DFT results

We ran AM05 on monoclinic TiSn3S6Se2 in No. 8 and found that its calculated energy gap is 0.24 eV.

When trigonal strontium bismuth oxide SrBi2O6 in No. 162 is calculated with HSE06@PBE, the calculated energy gap is 2.75 eV. As measured, it has an optical gap of 2.0 eV (diffuse reflectance).

We ran DFT-PBEsol on monoclinic copper cobalt bismuth oxide CuCo2BiO4 in No. 12 (at 15 GPa) and found that its calculated energy gap is 0.00 eV.

We ran PBE0@PBE on CdZnTe2 in Pmm2 (+0.5% biaxial strain in the (001) plane) and found that its calculated energy gap is 2.20 eV.

We ran r2SCAN0 on ZrCoBi in F-43m (-0.5% uniaxial strain along [001]) and found that its calculated energy gap is 2.11 eV.

We ran DFT-r2SCAN on GeSi2N4 in Pm (-3% uniaxial strain along [010]) and found that its calculated energy gap is 4.36 eV.

When orthorhombic CdMg3S2Se2 in No. 35 (ε_biax = +1.5% in the (001) plane, all other strains zero) is calculated with r2SCAN+D4, the calculated energy gap is 2.70 eV.

We ran AM05 on LuYAl2O6 in Imm2 and found that its calculated energy gap is 4.45 eV.

We ran DFT-PBEsol on orthorhombic intermetallic RhCo3 in No. 65 (ε_biax = +1.6% in the (010) plane, all other strains zero) and found that its calculated energy gap is 0.00 eV.

When wurtzite AlSb in P63mc is calculated with MS2, the calculated energy gap is 1.43 eV. Experiment gives AlSb (cubic, F-43m) a band gap of 1.62 eV (298 K).

We ran DFT-HSE06 on trigonal ordered ZnS0.5Se0.5 in No. 156 and found that its calculated energy gap is 2.74 eV.

We ran HSE06@PBE on orthorhombic Ge3HfO8 in No. 71 (+1.5% uniaxial deformation along [010]) and found that its calculated energy gap is 3.29 eV.